Computed values

compound; method; remark; result
hexagonal La(0001) on top of rhombohedral Ba3W2O9(11-23); r2SCAN+rVV10; -; "shortest distance across 2.32 Å; interface dipole 0.466 eV"
Pm-3m ScPt(110) on I4/mmm Ba2SnO4(001); r2SCAN+rVV10 with HSE06 band edges; this method failed a lab check: a barrier's change between two metals on one substrate; "electron barrier 0.419 eV; hole barrier 4.00 eV"
Amm2 BaTiO3(100) on Fm-3m CaS(100), fit 2; r2SCAN+rVV10 with HSE06 band edges; -; "valence offset (film less substrate) -1.70 eV; conduction offset (film less substrate) -1.58 eV"
orthorhombic FeP2(101) on top of cubic Si(100); r2SCAN+rVV10; -; "work of separation 2.58 J/m²; shortest distance across 2.33 Å; interface dipole -0.110 eV"
fluorite CaF2(111)/orthorhombic BaPdS2(010) interface; r2SCAN+rVV10 with HSE06 band edges; -; "valence offset (film less substrate) -5.23 eV; conduction offset (film less substrate) 3.06 eV"
monoclinic HfTe3(001) on top of fcc Cu(110), coincidence cell 2; r2SCAN+rVV10; -; "work of separation 1.32 J/m²; shortest distance across 2.56 Å; contact potential 0.545 eV"
tetragonal CdGeAs2(100)/monoclinic Ga2O3(100) interface; r2SCAN+rVV10 with HSE06 band edges; -; "valence offset (film less substrate) 3.54 eV; conduction offset (film less substrate) -0.178 eV"
apatite Ca5P3O12F(11-20) on top of TiO2(110) (P4_2/mnm), coincidence cell 2; r2SCAN+rVV10; -; "work of separation 0.748 J/m²; shortest distance across 1.84 Å; interface dipole -1.26 eV"
L-Mg2NF(001) on top of rhombohedral Sr2NI(0001); r2SCAN+rVV10; -; "work of separation 0.189 J/m²; shortest distance across 3.16 Å; interface dipole 0.244 eV"
cubic FeRh(110) on top of cubic BaNbO3(110); r2SCAN+rVV10; -; "work of separation 2.00 J/m²; shortest distance across 1.89 Å"
tetragonal AgInS2(103)/monoclinic ScAl3N4(010) [wurtzite (11-20)] interface; r2SCAN+rVV10 with HSE06 band edges; -; "valence offset (film less substrate) 1.31 eV; conduction offset (film less substrate) -2.28 eV"
orthorhombic AlInN2(100) [wurtzite (11-20)]/TiO2(101) (I4_1/amd) interface; r2SCAN+rVV10 with HSE06 band edges; -; "valence offset (film less substrate) 2.28 eV; conduction offset (film less substrate) 1.20 eV"
half-Heusler VFeSb(110) with a hexagonal Re(0001) overlayer; r2SCAN+rVV10 with HSE06 band edges; this method failed a lab check: a barrier's change between two metals on one substrate; "electron barrier 0.536 eV; hole barrier 0.909 eV"
tetragonal Ba2SnO4(001) on top of hexagonal InGaO3(11-20); r2SCAN+rVV10; -; "work of separation 1.74 J/m²; shortest distance across 2.13 Å; interface dipole -2.86 eV"
1L-SnO/1L-GaGeTe; r2SCAN+rVV10 with HSE06 band edges; this method failed a lab check: barrier for holes; hole barrier from the lower sheet into the upper 0.795 eV
rock-salt MgO(100) on top of tetragonal SrS2(001), coincidence cell 2; r2SCAN+rVV10; -; "work of separation 0.299 J/m²; shortest distance across 2.85 Å; interface dipole -0.109 eV"